{"compound": "*CF3C(O)O → *CF3CO + *O over Ir(111)", "method": "harmonic transition-state theory on RPBE//rev-vdW-DF2", "log₁₀ of the forward rate constant kf (s⁻¹) at 200 °C": -3.7, "log₁₀ of the forward rate constant kf (s⁻¹) at 300 °C": -0.8, "log₁₀ of the forward rate constant kf (s⁻¹) at 400 °C": 1.2, "log10 of the backward rate constant in site⁻¹ s⁻¹ at 300 °C and unit coverages": 4.0}
{"compound": "*SiF3CH3 → *SiF2CH3 + *F over Ru(0001)", "method": "harmonic transition-state theory on RPBE//rev-vdW-DF2", "remark": "DFT didn't follow the whole path; the reactant is unbound in this method, so this means little", "log₁₀ of the forward rate constant kf (s⁻¹) at 200 °C": 1.2, "log₁₀ of the forward rate constant kf (s⁻¹) at 300 °C": 2.9, "log₁₀ of the forward rate constant kf (s⁻¹) at 400 °C": 4.2}
{"compound": "dissociation step *CH2NH2 → *CH2 + *NH2 on the (111) facet of NiSi terminated by both Ni and Si", "method": "harmonic transition-state theory on RPBE//rev-vdW-DF2", "log₁₀ of the forward rate constant kf (s⁻¹) at 200 °C": 2.5, "log₁₀ of the forward rate constant kf (s⁻¹) at 300 °C": 4.4, "log₁₀ of the forward rate constant kf (s⁻¹) at 400 °C": 5.8, "log10 of the backward rate constant in site⁻¹ s⁻¹ at 300 °C and unit coverages": -3.7}
{"compound": "reaction Sc(cyclo[CCHCHCHCH])* → Sc* + cyclo[CCHCHCHCH]* on Al/Sc-terminated Al3Sc(111) precovered with 10.3 N per nm²", "system": "1.16 nm² of surface per periodic cell", "method": "harmonic transition-state theory on rev-vdW-DF2", "remark": "this method missed its lab check on clean surfaces' barriers; the surface itself rearranges; the layer rearranges into a higher form than its reference, and a lower one may exist; the barrier may be far too high, as the path may not begin at the reactant's lowest pose; the saddle has no imaginary mode on a rigid slab; may include a further rebuilding of the surface", "log₁₀ of the forward rate constant kf (s⁻¹) at 200 °C": 0.0, "log₁₀ of the forward rate constant kf (s⁻¹) at 300 °C": 2.2, "log₁₀ of the forward rate constant kf (s⁻¹) at 400 °C": 3.8}
{"compound": "the reaction H2O* + O* → 2 OH* on Pt(111)", "method": "harmonic transition-state theory on rev-vdW-DF2", "remark": "this method missed its lab check on barriers", "log10 k_fwd (s⁻¹ per site, unit coverages) at 200 °C": 5.1, "log10 k_fwd (s⁻¹ per site, unit coverages) at 300 °C": 6.2, "log10 k_fwd (s⁻¹ per site, unit coverages) at 400 °C": 7.1}
{"compound": "elementary step Al(CH3)3Cl* + Rh(PF3)2* → Rh(CH3)(PF3)2* + Al(CH3)2Cl* on Al/Rh-terminated RhAl(110)", "method": "harmonic transition-state theory on r²SCAN+rVV10//rev-vdW-DF2", "remark": "the same calculation in rev-vdW-DF2 missed its lab check on barriers; a pose with a barely broken bond is lower; only an estimate, as no saddle converged; further bonds break past the saddle", "log10 k_fwd (s⁻¹ per site, unit coverages) at 200 °C": -1.3, "log10 k_fwd (s⁻¹ per site, unit coverages) at 300 °C": 1.2, "log10 k_fwd (s⁻¹ per site, unit coverages) at 400 °C": 3.0}
{"compound": "reaction MoH* → Mo* + H* on Mo/N-terminated β-Mo2N(001)", "method": "harmonic transition-state theory on r²SCAN+rVV10//rev-vdW-DF2", "remark": "the same calculation in rev-vdW-DF2 missed its lab check on barriers", "log₁₀ of the forward rate constant kf (s⁻¹) at 200 °C": 9.4, "log₁₀ of the forward rate constant kf (s⁻¹) at 300 °C": 10.1, "log₁₀ of the forward rate constant kf (s⁻¹) at 400 °C": 10.6, "log10 of the backward rate constant in site⁻¹ s⁻¹ at 300 °C and unit coverages": 12.0}
{"compound": "reaction Ta(CH3NCH2)* → Ta* + CH3NCH2* on N-terminated ε-TaN(10-11)", "method": "harmonic transition-state theory on optB88-vdW//rev-vdW-DF2", "remark": "the same calculation in rev-vdW-DF2 missed its lab check on barriers", "log₁₀ of the forward rate constant kf (s⁻¹) at 200 °C": -1.6, "log₁₀ of the forward rate constant kf (s⁻¹) at 300 °C": 0.9, "log₁₀ of the forward rate constant kf (s⁻¹) at 400 °C": 2.7, "log10 of the backward rate constant in site⁻¹ s⁻¹ at 300 °C and unit coverages": 3.9}
{"compound": "reaction TiCpCl* → TiCl* + (Cp)* on Al-terminated γ-TiAl(110)", "method": "harmonic transition-state theory on r²SCAN+rVV10//rev-vdW-DF2", "remark": "the same calculation in rev-vdW-DF2 missed its lab check on barriers; the energy of spin polarization is rev-vdW-DF2's; the saddle has no imaginary mode on a rigid slab; the slab's lower magnetic state isn't used", "log₁₀ of the forward rate constant kf (s⁻¹) at 200 °C": -6.9, "log₁₀ of the forward rate constant kf (s⁻¹) at 300 °C": -3.3, "log₁₀ of the forward rate constant kf (s⁻¹) at 400 °C": -0.8, "log10 of the backward rate constant in site⁻¹ s⁻¹ at 300 °C and unit coverages": 9.7}
{"compound": "*NH3 + *Cl → *NH2 + *HCl on W(110)", "method": "harmonic transition-state theory on rev-vdW-DF2", "remark": "this method missed its lab check on barriers; only an estimate, as no saddle converged", "log10 k_fwd (s⁻¹ per site, unit coverages) at 200 °C": -4.9, "log10 k_fwd (s⁻¹ per site, unit coverages) at 300 °C": -1.9, "log10 k_fwd (s⁻¹ per site, unit coverages) at 400 °C": 0.2, "log10 of the backward rate constant in site⁻¹ s⁻¹ at 300 °C and unit coverages": 9.7}
{"compound": "the reaction AlF* → Al* + F* on Mo(110)", "method": "harmonic transition-state theory on rev-vdW-DF2", "remark": "this method missed its lab check on barriers", "log₁₀ of the forward rate constant kf (s⁻¹) at 200 °C": 0.5, "log₁₀ of the forward rate constant kf (s⁻¹) at 300 °C": 2.6, "log₁₀ of the forward rate constant kf (s⁻¹) at 400 °C": 4.1, "log10 of the backward rate constant in site⁻¹ s⁻¹ at 300 °C and unit coverages": 9.0, "log10 of the reactive sticking probability at 300 °C": 0.0}
{"compound": "Ru(OH)* → RuO* + H* step on ruthenium/silicon-terminated CsCl-type RuSi(110)", "method": "harmonic transition-state theory on optB88-vdW//rev-vdW-DF2", "remark": "the same calculation in rev-vdW-DF2 missed its lab check on barriers", "log₁₀ of the forward rate constant kf (s⁻¹) at 200 °C": -1.8, "log₁₀ of the forward rate constant kf (s⁻¹) at 300 °C": 0.6, "log₁₀ of the forward rate constant kf (s⁻¹) at 400 °C": 2.3, "log10 of the backward rate constant in site⁻¹ s⁻¹ at 300 °C and unit coverages": 5.0}
{"compound": "the reaction CH2CHCCH* → CHCHCCH* + H* on Si-terminated IrSi(011) (axes b < a < c)", "method": "harmonic transition-state theory on r²SCAN+rVV10//rev-vdW-DF2", "remark": "the same calculation in rev-vdW-DF2 missed its lab check on barriers", "log₁₀ of the forward rate constant kf (s⁻¹) at 200 °C": 6.8, "log₁₀ of the forward rate constant kf (s⁻¹) at 300 °C": 7.9, "log₁₀ of the forward rate constant kf (s⁻¹) at 400 °C": 8.6, "log10 of the backward rate constant in site⁻¹ s⁻¹ at 300 °C and unit coverages": 6.7, "log10 of the reactive sticking probability at 300 °C": 0.0}
{"compound": "SiF2(ads) → SiF(ads) + F(ads) on Ti5Si3(0001) with mixed Si/Ti termination", "method": "harmonic transition-state theory on rev-vdW-DF2", "remark": "this method missed its lab check on barriers; the program warned about an electronic state; the barrier may be too low, as DFT didn't follow the whole path", "log₁₀ of the forward rate constant kf (s⁻¹) at 200 °C": 7.9, "log₁₀ of the forward rate constant kf (s⁻¹) at 300 °C": 8.9, "log₁₀ of the forward rate constant kf (s⁻¹) at 400 °C": 9.6, "log10 of the backward rate constant in site⁻¹ s⁻¹ at 300 °C and unit coverages": 2.9, "log10 of the reactive sticking probability at 300 °C": 0.0}
{"compound": "*CH2CH2OH → *CH2CHOH + *H over Ni(111)", "method": "harmonic transition-state theory on rev-vdW-DF2", "remark": "this method missed its lab check on barriers", "log₁₀ of the forward rate constant kf (s⁻¹) at 200 °C": 10.4, "log₁₀ of the forward rate constant kf (s⁻¹) at 300 °C": 10.8, "log₁₀ of the forward rate constant kf (s⁻¹) at 400 °C": 11.1, "log10 of the backward rate constant in site⁻¹ s⁻¹ at 300 °C and unit coverages": 6.3}
{"compound": "*CHCO → *CCO + *H over Cu(111)", "method": "harmonic transition-state theory on optB88-vdW//rev-vdW-DF2", "remark": "the same calculation in rev-vdW-DF2 missed its lab check on barriers", "log₁₀ of the forward rate constant kf (s⁻¹) at 200 °C": 3.8, "log₁₀ of the forward rate constant kf (s⁻¹) at 300 °C": 5.4, "log₁₀ of the forward rate constant kf (s⁻¹) at 400 °C": 6.5, "log10 of the backward rate constant in site⁻¹ s⁻¹ at 300 °C and unit coverages": 5.4}
{"compound": "CH3NH2(ads) → CH3NH(ads) + H(ads) on CoAl(110) with mixed Al/Co termination", "method": "harmonic transition-state theory on r²SCAN+rVV10//rev-vdW-DF2", "remark": "the same calculation in rev-vdW-DF2 missed its lab check on barriers; the slab's lower magnetic state isn't used", "log₁₀ of the forward rate constant kf (s⁻¹) at 200 °C": 4.4, "log₁₀ of the forward rate constant kf (s⁻¹) at 300 °C": 5.9, "log₁₀ of the forward rate constant kf (s⁻¹) at 400 °C": 6.9, "log10 of the backward rate constant in site⁻¹ s⁻¹ at 300 °C and unit coverages": 1.0, "log10 of the reactive sticking probability at 300 °C": -0.5}
{"compound": "the reaction CH2N* → HCN* + H* on Si-terminated Mo3Si(110)", "method": "harmonic transition-state theory on rev-vdW-DF2", "remark": "this method missed its lab check on barriers", "log₁₀ of the forward rate constant kf (s⁻¹) at 200 °C": 2.4, "log₁₀ of the forward rate constant kf (s⁻¹) at 300 °C": 4.3, "log₁₀ of the forward rate constant kf (s⁻¹) at 400 °C": 5.6, "log10 of the backward rate constant in site⁻¹ s⁻¹ at 300 °C and unit coverages": 8.8}
{"compound": "dissociation of CoO(Me-amd)* into Co(Me-amd)* and O* on the Co(0001) surface", "system": "Me-amd: N,N'-dimethylacetamidinate", "method": "harmonic transition-state theory on RPBE//rev-vdW-DF2", "log₁₀ of the forward rate constant kf (s⁻¹) at 200 °C": -0.2, "log₁₀ of the forward rate constant kf (s⁻¹) at 300 °C": 2.0, "log₁₀ of the forward rate constant kf (s⁻¹) at 400 °C": 3.5, "log10 of the backward rate constant in site⁻¹ s⁻¹ at 300 °C and unit coverages": 2.6}
{"compound": "fragmentation of adsorbed Ta(C2H4)(CH3)3Cl into Ta(CH3)3Cl and C2H4 adspecies on Al-terminated Al3Ta(110)", "method": "harmonic transition-state theory on rev-vdW-DF2", "remark": "this method missed its lab check on barriers; a lower path, on which other bonds change too, may exist", "log₁₀ of the forward rate constant kf (s⁻¹) at 200 °C": -1.0, "log₁₀ of the forward rate constant kf (s⁻¹) at 300 °C": 1.8, "log₁₀ of the forward rate constant kf (s⁻¹) at 400 °C": 3.8, "log10 of the backward rate constant in site⁻¹ s⁻¹ at 300 °C and unit coverages": -4.5}
{"compound": "CH3CH(CH3)O group transfer from adsorbed Al(CH3CH(CH3)O)Cl2 to the Al-terminated Al3Ti(110) surface leaving adsorbed AlCl2", "method": "harmonic transition-state theory on rev-vdW-DF2", "remark": "this method missed its lab check on barriers", "log₁₀ of the forward rate constant kf (s⁻¹) at 200 °C": 3.9, "log₁₀ of the forward rate constant kf (s⁻¹) at 300 °C": 5.4, "log₁₀ of the forward rate constant kf (s⁻¹) at 400 °C": 6.6, "log10 of the backward rate constant in site⁻¹ s⁻¹ at 300 °C and unit coverages": 9.2, "log10 of the reactive sticking probability at 300 °C": 0.0}
{"compound": "hydrogen loss from adsorbed CH2OH (CH2OH* → HCHO* + H*) on the Mo/Si-terminated (110) slab of tetragonal MoSi2", "method": "harmonic transition-state theory on RPBE//rev-vdW-DF2", "log₁₀ of the forward rate constant kf (s⁻¹) at 200 °C": 6.5, "log₁₀ of the forward rate constant kf (s⁻¹) at 300 °C": 7.6, "log₁₀ of the forward rate constant kf (s⁻¹) at 400 °C": 8.4, "log10 of the backward rate constant in site⁻¹ s⁻¹ at 300 °C and unit coverages": 1.4}
{"compound": "the reaction CH3N(CH3)CHC(CH3)O* → CH3N(CH)CH3* + CH3CO* on Ni-terminated δ-Ni2Si(100) (axes b < a < c)", "method": "harmonic transition-state theory on RPBE//rev-vdW-DF2", "log₁₀ of the forward rate constant kf (s⁻¹) at 200 °C": 4.4, "log₁₀ of the forward rate constant kf (s⁻¹) at 300 °C": 6.3, "log₁₀ of the forward rate constant kf (s⁻¹) at 400 °C": 7.6, "log10 of the backward rate constant in site⁻¹ s⁻¹ at 300 °C and unit coverages": 2.4}
{"compound": "decomposition of TiNF* to TiN* and F* on the N/Ti-terminated (100) surface of TiN", "method": "harmonic transition-state theory on RPBE//rev-vdW-DF2", "log₁₀ of the forward rate constant kf (s⁻¹) at 200 °C": -5.7, "log₁₀ of the forward rate constant kf (s⁻¹) at 300 °C": -2.5, "log₁₀ of the forward rate constant kf (s⁻¹) at 400 °C": -0.3, "log10 of the backward rate constant in site⁻¹ s⁻¹ at 300 °C and unit coverages": 5.2}
{"compound": "*CNC(CH3)NC → *CNC(CH2)NC + *H over Rh(111)", "method": "harmonic transition-state theory on optB88-vdW//rev-vdW-DF2", "remark": "the same calculation in rev-vdW-DF2 missed its lab check on barriers", "log₁₀ of the forward rate constant kf (s⁻¹) at 200 °C": -3.1, "log₁₀ of the forward rate constant kf (s⁻¹) at 300 °C": -0.4, "log₁₀ of the forward rate constant kf (s⁻¹) at 400 °C": 1.4, "log10 of the backward rate constant in site⁻¹ s⁻¹ at 300 °C and unit coverages": 5.6}
{"compound": "CH3CH2C_ad → CH3CHC_ad + H_ad on the (010) facet of ScSi terminated by both Sc and Si (axis lengths c < a < b)", "method": "harmonic transition-state theory on r²SCAN+rVV10//rev-vdW-DF2", "remark": "the same calculation in rev-vdW-DF2 missed its lab check on barriers; the program warned about an electronic state", "log₁₀ of the forward rate constant kf (s⁻¹) at 200 °C": 7.1, "log₁₀ of the forward rate constant kf (s⁻¹) at 300 °C": 8.1, "log₁₀ of the forward rate constant kf (s⁻¹) at 400 °C": 8.9}
{"compound": "reaction CH2CCH* → CH2C* + CH* on Si/Ti-terminated C54-TiSi2(131) (axes a < b < c)", "method": "harmonic transition-state theory on optB88-vdW//rev-vdW-DF2", "remark": "the same calculation in rev-vdW-DF2 missed its lab check on barriers; a much lower path may exist", "log₁₀ of the forward rate constant kf (s⁻¹) at 200 °C": 1.9, "log₁₀ of the forward rate constant kf (s⁻¹) at 300 °C": 3.9, "log₁₀ of the forward rate constant kf (s⁻¹) at 400 °C": 5.3, "log10 of the backward rate constant in site⁻¹ s⁻¹ at 300 °C and unit coverages": 3.2}
{"compound": "the reaction WO2Cl2* + H* → WO2Cl* + HCl* on Si-terminated tetragonal WSi2(112)", "method": "harmonic transition-state theory on r²SCAN+rVV10//rev-vdW-DF2", "remark": "the same calculation in rev-vdW-DF2 missed its lab check on barriers", "log10 k_fwd (s⁻¹ per site, unit coverages) at 200 °C": -7.3, "log10 k_fwd (s⁻¹ per site, unit coverages) at 300 °C": -3.8, "log10 k_fwd (s⁻¹ per site, unit coverages) at 400 °C": -1.3, "log10 of the backward rate constant in site⁻¹ s⁻¹ at 300 °C and unit coverages": 3.5}
{"compound": "the reaction SiCl3OC(CH3)(CHC(CH3)(O))* → acac* + SiCl3* on Si-terminated NiSi2(111)", "system": "acac: acetylacetonate", "method": "harmonic transition-state theory on optB88-vdW//rev-vdW-DF2", "remark": "the same calculation in rev-vdW-DF2 missed its lab check on barriers; a lower, chelated state may have been missed; only an estimate, as no saddle converged", "log₁₀ of the forward rate constant kf (s⁻¹) at 200 °C": 0.5, "log₁₀ of the forward rate constant kf (s⁻¹) at 300 °C": 2.7, "log₁₀ of the forward rate constant kf (s⁻¹) at 400 °C": 4.2}